Compound  Space group  System  Theory  Result
YSb₃S₄Br₄  Pm  -  DFT (r2SCAN)  mass per unit volume 4.46 g/cm^3; decomposition energy (negative if stable) 41 meV/atom; cohesive energy (E_coh) 3.33 eV/atom
Mg₁₅PdHf₁₆N₃₂(100)  I4̄m2  -  DFT (r2SCAN)  surface energy γ 1.53 J/m^2
Hf₂₇Os₂₆Cu  Pm3̄m  spin polarization neglected  DFT (r2SCAN)  E_form -0.75 eV/atom
LiCd₁₂Zn₃HTe₁₅  R3m  -  HSEsol  calculated bandgap 2.02 eV
Ba2CeThO6  P21/c  element: O, temperature: 1200, vacancies: 2  PET-OMat corrected by r²SCAN, by classical dynamics  log₁₀ of the oxygen self-diffusion coefficient (or its upper limit) from molecular dynamics with a DFT-corrected interatomic potential at 1200 K with 2% of O sites vacant -6.31 cm²/s; log O-ion conductivity (or upper bound) at 1200 K with 2% O vacancies -0.83 log₁₀ of S/cm; activation energy of oxygen self-diffusion with 2% vacancies on the oxygen sublattice from molecular dynamics with a DFT-corrected interatomic potential 0.38 eV
Li₂NiAl  F4̄3m  -  DFT (r2SCAN)  G 37 GPa; elastic modulus (E) 95 GPa
GdLu2H3O3  Imm2  -  DFT (r2SCAN)  magnetic moment 0.00 μ_B/atom
Ba3HfSn2O9  P4/mmm  -  hybrid DFT (HSE06)  calculated bandgap 3.17 eV
α-AgGaO₂  -  -  DFT (r2SCAN)  mass per unit volume 7.27 g/cm^3; decomposition energy (negative if stable) -63 meV/atom; cohesive energy (E_coh) 4.27 eV/atom
WO₂F₂(001)  Cmcm  -  r²SCAN+rVV10  surface energy γ 0.21 J/m^2
Cd₄TeSe₃(001)  Pmm2  -  r²SCAN+rVV10  surface energy γ 0.54 J/m^2
CrNi₁₄Si(011)  Pmmm  -  DFT (r2SCAN)  NH₃ adsorption energy ΔE_ads in the molecular state from r2SCAN -1.19 eV